Crystal  Symmetry  Case  Method  Remark  Result
cubic zinc telluride  -  iridium at the zinc position (Ir(Zn)), with the pure elements as reservoirs  r2SCAN+rVV10 with HSE06 band edges  not checked against measurements  formation energy with the Fermi level at midgap 2.96 eV; preferred defect charge q with the electron chemical potential at mid-gap 0.00 e
H-terminated diamond(111), with one H on each top C atom  -  ordered monolayer of the alkene C12H7F17 (C-H* + R-CH=CH2 → C-CH2CH2R*, R = 1H,1H,2H,2H-perfluorodecyl), 2.61 molecules per nm², 1 per cell  rev-vdW-DF2  not checked against measurements  ΔE_rxn per molecule (vs uncoated surface + gas, negative if favourable) -0.90 eV; monolayer formation energy per unit area from the uncoated surface and the gas (negative if favourable) -2.3 eV/nm²
single Re atom on freestanding 1H-WSe2 monolayer with one Se vacancy in the top Se layer  -  -  rev-vdW-DF2 on r2SCAN+rVV10 geometries  the same calculation in r2SCAN+rVV10 missed its lab check  −ΔE_ads at the most stable site, relative to the free atom 4.81 eV; relative energy of the permeation transition state (reference: isolated atom) -2.57 eV; energy change from an adatom on the pristine sheet to the most stable site -3.86 eV; energy relative to an adatom on the pristine sheet at the transition state for passing through -1.62 eV
the aqueous cleavage of the Si-C bond of SiF3-CH2OH (a cluster model of a low-k film, as made or after a plasma) by OH⁻  -  3 further explicit waters, etchant at 1 mol/L, an alternative to the lowest path found, associative path  ωB97M-V/C-PCM//B3LYP-D4  this method missed its lab check  Gibbs energy of activation at 25 °C taken as the largest increase from the reactants or any preceding minimum 139.2 kJ mol⁻¹
Al3YN4  Cm, no. 8  rhenium at the aluminum position (Re(Al)), an ordered alloy, on the 2a site with 4 N neighbours at a mean 1.96 Å  DFT-HSE06  spin-orbit coupling matters here, and is left out; less sure for a partly filled d or f shell; the host's gap may be too narrow  (+3/+4) transition level above the valence band 0.72 eV; (+3/+4) transition level below the conduction band 3.01 eV; (+2/+3) triple donor level above the valence band 1.12 eV; (+2/+3) triple donor level below the conduction band 2.61 eV; (−1/0) acceptor level above the valence band 2.78 eV; (−1/0) acceptor level below the conduction band 0.95 eV
perovskite SrTiO3 with 6 Ca for Sr and 6 Zr for Ti in 8 formula units  -  one quasi-random cell, stress-free  HSE06 on r2SCAN+rVV10 geometries  not checked against measurements; the perovskite cell's tilts and polarity may come from its cation order  energy of formation from the perovskites, 0.25 SrTiO3 + 0.75 CaZrO3 99.9 meV per formula unit
W_Ni at the Σ11 (113)[1-10] symmetric tilt grain boundary in CaF2-type NiSi2  -  substituting for Ni 1.9 Å from the boundary plane, one solute atom per 0.72 nm²  DFT-r2SCAN  not checked against measurements  segregation energy E_seg (zero: solute substituting in bulk NiSi2, negative: bound) 0.22 eV
dimolybdenum nitride  I4_1/amd, no. 141  free-standing (101) slab, 0.75 nm thick,, 12 atomic layers, both faces Mo-terminated and cut 0.94 Å above the next Mo/N layer, 300 K, current along [010]  PBEsol + non-self-consistent spin-orbit coupling on rescaled r2SCAN geometries  not checked against measurements  conductance per unit width in the ballistic limit (Fermi energy shifted by +0.2 eV) 3.26 G₀/nm
amorphous phase of InGaZnO4 (270 K/ps quench)  -  O atom (bonded to 1 In, 1 Ga and 1 Zn; 2.97 Å from the defect) at an O vacancy holding one H (charge -1; as H on metal; the missing O was bonded to 1 In, 1 Ga and 2 Zn; nearest metals Ga at 1.7 Å, Zn at 1.9 Å, In at 2.1 Å, Zn at 2.2 Å and Zn at 3.4 Å)  DFT-r2SCAN  such values missed their lab check; a learned potential made the glass; metals trap two of the electrons, and in HSE06 such forms are almost never as stable as charge +1  ¹⁷O C_Q 3.95 MHz; η_Q 0.77
free-standing Hf0.5Zr0.5O2 slab (parent phase: tetragonal P42/nmc, orientation: (110), cation layers: 6)  -  indexed on a 3.6 × 3.6 × 5.2 Å cell, Hf and Zr in alternate planes, with 1 HCl taken up on each face per 26 Å² cell  HSE06 on r2SCAN+rVV10 geometries  not checked against measurements; the bare film is only metastable; it may have no barrier to the lower form; only metastable  mean HCl uptake energy per molecule, relative to the adsorbate-free film (negative if downhill) -1.618 eV
rhombohedral molybdenum disulphide  -  rhodium at the molybdenum position (Rh(Mo)), in the growth that favours it most, with chemical potentials relative to the elements of -1.17 eV for Rh and -2.38 eV for Mo  r2SCAN+rVV10 with HSE06 band edges  not checked against measurements  formation energy with the Fermi level at midgap 2.86 eV
(10-14) CoCl2 with one additional CoCl2 unit  -  added Co atom (originally bonded to 4 Cl) carrying 1 hfac (the surface has 1 Cl fewer), 1.49 nm² cell  r2SCAN+rVV10  -  Bader atomic charge of Co 1.28 e; total Bader charge of the ligands -0.73 e; displacement of the Co atom toward the vacuum 0.53 Å; d_min(Co–surface) 2.21 Å; remaining back-bond count of the Co atom to the surface 2
the aqueous conversion of [La(HO2)2(OH)(H2O)3] (roughly dodecahedral, singlet, ligand bound by 2 O and 2 OH, protonated at coordinated O ×2) to [La(HO2)2(OH)(H2O)5] (capped square antiprismatic, singlet, ligand bound by 1 O and 2 OH, protonated at coordinated O ×2)  -  balanced by liquid water; ligand, in any protonation state: peroxide  LC-ωPBE-D3(BJ)/SMD//B3LYP-D4 with no outer waters  not checked against measurements  standard Gibbs energy change at 25 °C 29.1 kJ mol⁻¹
zinc blende Si0.5Ge0.5  -  tantalum at the silicon position (Ta(Si)), an ordered alloy, charge 0, spin 1/2, about D2d symmetry, nucleus: Ge with 4 Si at 2.40 Å, 8.21 Å from the atom with the most spin, mean of 8 alike  PBEsol on HSE06 geometries  -  atomic spin population (Voronoi partitioning) 0.001 electrons
perovskite cell of 8 BaTiO3 units with co-substitution of 1 Ba by Sr and 1 Ti by Zr  -  one quasi-random cell, stress-free  HSE06 on r2SCAN+rVV10 geometries  not checked against measurements  energy of formation from the perovskites, 0.875 BaTiO3 + 0.125 SrZrO3 -13.0 meV per formula unit
amorphous In-Ga-Zn-O (In:Ga:Zn = 3:1:1)  -  In atom (neighbours O at 2.08, 2.15, 2.16, 2.23 and 2.30 Å; H at 1.97 Å; nearest metal Ga at 3.06 Å; 1.97 Å from the defect) at an O vacancy holding one H (charge +1; as H on metal; the missing O was bonded to 3 In; nearest metals In at 2.0 Å, In at 2.1 Å, In at 2.3 Å, Zn at 2.8 Å and Ga at 3.3 Å)  r2SCAN ΔSCF  not checked against measurements; a learned potential made the glass; includes a lasting rearrangement of the glass; without the cell's charged background, about 0.2 eV higher per unit of positive charge  XPS chemical shift ΔE_b of the In 3d level relative to its mean in the defect-free film -0.04 eV
alpha-Al2O3  R-3c  Ir on Al's site, charge -2, spin 1, about C3 symmetry, nucleus: O with 3 Al at 1.78 to 1.91 Å and 1 Ir at 2.32 Å, 2.32 Å from the atom with the most spin, mean of 3 alike  r2SCAN on HSE06 geometries  this charge is never the stable one; in a test radical the isotropic part was over 25% off the all-electron value  ¹⁷O hyperfine coupling (A_xx + A_yy + A_zz)/3 -42.3 MHz; uniaxial hyperfine constant b of the oxygen-17 nucleus (A∥ = a + 2b) -6.29 MHz
oxygen interstitial near the heterointerface of an amorphous Al2O3 film on amorphous In3GaZn2O8  -  2.9 Å into the amorphous Al2O3 from interface 2, bonded to 2 Al + 1 In at charge +2, bonded to 2 Al + 1 Zn at charge -2  HISS  one site in one model; includes a wider rearrangement of the stack; the defect moves or rebonds away from this site; not converged with the cell's size; its depth differs with its charge; the same calculation in HSE06 missed its lab check  spacing of the (q/q−1) and (q+1/q) charge transition levels, U_eff = ε(q/q−1) − ε(q+1/q), at q = -1 -1.35 eV
dried a-SiO2 with strained, exposed Si atoms and 1.4 free OH groups per nm²  -  C atom (bonded to 3 H and N; one of 6 alike) of intact adsorbed ZrCp(NMe2)3, coverage 0.69 per nm²  HSE06 ΔSCF on r2SCAN+rVV10 geometries  not checked against measurements; one small patch, and a learned potential made the glass; the surface is metastable, as it has a lower form; partly dissociated, with a bond stretched by over 18%; at best metastable, as a reacted form is lower  shift in C 1s binding energy from that of C bonded to 3 H and N in tris(dimethylamido)cyclopentadienylzirconium vapour 0.94 eV
KNbO3 crystallized in a perovskite lattice  -  (111) film at +2% biaxial strain, space group Cm, pseudocubic axes a ≤ b ≤ c  DFT-PBEsol  not checked against measurements  unit-cell dimension a 4.039 Å; b-axis lattice constant 4.047 Å; unit-cell dimension c 4.047 Å; formula unit volume V_fu 66.11 Å^3; mean interoctahedral B–X–B bond angle 170.4 °; max. cell-angle deviation from 90° 1.2 °
amorphous In-Ga-Zn-O (In:Ga:Zn = 10:1:1)  -  O atom (neighbours Zn at 2.06 Å (which has 5 O), In at 2.10 Å (5 O), In at 2.17 Å (6 O), In at 2.19 Å (6 O)), defect-free, quenched sample 5  r2SCAN ΔSCF  not checked against measurements; a learned potential made the glass  XPS chemical shift ΔE_b of the O 1s level relative to its mean in the defect-free film -0.07 eV
4H-SiC  P63mc  Cl on C's site next to vanadium (V, which isn't a vacancy) on Si's site, 4H polytype, charge 0, spin 1, on the quasi-cubic site of C and the quasi-cubic site of Si, about Cs symmetry, nucleus: Si with 4 C at 1.85 to 1.93 Å, 2.7 Å from the atom with the most spin  DFT-HSE06  the isotropic part lacks core polarization  eigenvalue of A(²⁹Si) closest to zero -15.6 MHz; median-magnitude eigenvalue of A(²⁹Si) -16.3 MHz; ²⁹Si HF tensor principal value A_ii (largest in magnitude) -18.1 MHz
amorphous In-Ga-Zn-O (In:Ga:Zn = 4:1:1)  -  O atom (bonded to 1 In and 3 Ga at 1.85 to 2.54 Å), defect-free, quenched sample 7  LAK on r2SCAN geometries  such values missed their lab check; a learned potential made the glass; the sign means little, as η is near 1  ¹⁷O C_Q -3.11 MHz
W_Ga with added H near the a-Al2O3/a-InGa3Zn2O8 interface  -  0.6 Å into the amorphous InGa3Zn2O8 from interface 1  HISS  one site in one model; includes a wider rearrangement of the stack; an unsure charge correction; the passivant doesn't stay bonded at the defect; its depth differs with its charge; not checked against measurements  reaction energy of passivation with H2 as the atomic reservoir, E_F at midgap of amorphous InGa3Zn2O8 (negative if exothermic) -2.01 eV
an As dangling bond (backed by one Al, one Ga and one In) with added SH near the interface of Al2O3 on As-terminated In0.5Ga0.5As(001)  -  0.8 Å into the In0.5Ga0.5As from interface 2, the lower As-terminated (001) face of In0.5Ga0.5As against Al2O3  DFT-r2SCAN  one site in one model; the site was built around H, so may be tight; a lower structure may be missing; the passivant also bonds to other atoms; includes a wider rearrangement of the stack; a nearby site is lower; a lower state of another sort isn't counted; not checked against measurements  SH dissociation energy to the free SH radical, Fermi level at the conduction-band edge of In0.5Ga0.5As 2.03 eV
diamond cubic Si  Fd-3m  Ni on Si's site, charge -1, 1 unpaired electron  DFT-r2SCAN  rough, as its electronic state depends on the k-points  distance between Ni and its 2 nearest Si neighbours 2.22 Å; distance from Ni to each of its 3rd to 4th closest Si neighbors 2.24 Å
one Se atom on isolated single-layer h-BN with a tetravacancy (N + 3 nearest neighbours) whose 6 rim atoms are O-substituted  -  where it lands  r2SCAN+rVV10  -  distance from the centre plane of the sheet 2.38 Å; QTAIM charge of Se 0.01 e; magnetic moment in the PAW sphere of Se 1.12 μ_B; minimum guest-to-sheet selenium–oxygen distance r_min 3.31 Å; minimum guest-to-sheet selenium–boron distance r_min 3.51 Å; largest shift in position of a sheet atom 0.13 Å
substitutional fluorine impurity (F_O) in an amorphous oxide of Ga and Zn in the atomic ratio 1:2  -  mean over sites  HISS  a learned potential made the glass; not checked against measurements  reaction energy ΔE for V_O (charge 0) + ½F2 → filled site (charge +1) with E_F at the conduction band minimum (negative if favourable) -4.16 eV; reaction energy ΔE for V_O (charge +2) + ½F2 → filled site (charge +1) with E_F at the conduction band minimum (negative if favourable) -5.79 eV
SiH3(NiPr2) adsorption on fluorinated bixbyite In2O3(111), bridging F coverage 3.4 nm⁻²  -  coverage 0.56 per nm², intact  HSE06-D3//r2SCAN+rVV10  not checked against measurements; at best metastable, as a reacted form is lower in r2SCAN+rVV10; a bond of the surface opens  ΔE_ads (negative means binding) -1.22 eV
N on Si's site near the interface of pseudomorphic Si0.75Ge0.25 on Si(001)  -  3.7 Å into the Si from interface 1, at a site bonded to 4 Si  TASK  one site in one model; shallow levels aren't counted  stable charge state at the VBM of Si0.75Ge0.25 0.00 e; stable charge state at the CBM of Si0.75Ge0.25 -1 e
Ge(111), with one H on each top Ge atom  -  etch step (*Ge)GeH2Cl + HF(g) + H2O(g) → *GeH + GeH2ClF(g) + H2O(g) (HF breaking the last Ge-Ge back bond, with H2O as the proton's relay), 1.25 nm² cell  r2SCAN+rVV10  its k-points omit Γ, so the gap may be too wide  calculated thin-slab bandgap (before the etch step, surface states included) 1.49 eV; calculated post-step slab gap (thin slab, incl. surface states, free of gaseous products) 1.49 eV
decomposition of adsorbed SiCl to Cl and Si adatoms over cobalt/silicon-terminated CoSi2(110)  -  -  r2SCAN+rVV10//rev-vdW-DF2  the same calculation in rev-vdW-DF2 missed its lab check  activation barrier relative to the adsorbed reactant 1.23 eV